| Formula | Case | Method | Remark | Result |
|---|---|---|---|---|
| CH₂CH adsorbed on Al/Cu-terminated θ-CuAl₂ (101) slab | - | rev-vdW-DF2 | - | shortest bond from adsorbate C to surface Al 1.97 Å; shortest bond from adsorbate C to surface Cu 2.18 Å; longest C-H bond length within the adsorbate 1.10 Å; C-C bond length within the adsorbate 1.38 Å |
| adsorbed CH₃CHCH on the Al/Cu-terminated (001) facet of the η2 phase of CuAl (lattice parameters a > c > b) | - | rev-vdW-DF2 | - | shortest bond from adsorbate C to surface Al 2.04 Å; C-H bond length within the adsorbate 1.10 Å; longest C-C bond length within the adsorbate 1.51 Å |
| CH₃CC(ads) on (Al,Rh)-terminated RhAl(110) with preadsorbed Al (15.8 nm⁻²) | simulation cell of 1.01 nm² in the surface plane | rev-vdW-DF2 | the surface itself rearranges | shortest bond from adsorbate C to surface Al 1.96 Å; longest C-C bond length within the adsorbate 1.51 Å; longest C-H bond length within the adsorbate 1.11 Å |
| CHC adsorbed on Al-terminated D023-ZrAl₃(110) | - | rev-vdW-DF2 | - | shortest bond from adsorbate C to surface Al 2.01 Å; shortest bond from adsorbate C to surface Zr 2.18 Å; C-C bond length within the adsorbate 1.46 Å; C-H bond length within the adsorbate 1.10 Å |
| CH₃ on aluminum-terminated γ-TiAl(110) with a pre-existing carbon coverage of 11.0 atoms per nm² | simulation cell of 1.37 nm² in the surface plane | rev-vdW-DF2 | the surface itself rearranges; the layer rearranges into a lower form than its reference; the layer has a lower arrangement that the search missed; may include a further rebuilding of the surface | shortest bond from adsorbate C to surface Al 1.97 Å; C-H bond length within the adsorbate 1.10 Å |
| EtCp adsorbed on Al-terminated Ni2Al3(10-11) | - | rev-vdW-DF2 | - | shortest bond from adsorbate C to surface Al 2.04 Å; longest C-C bond length within the adsorbate 1.56 Å |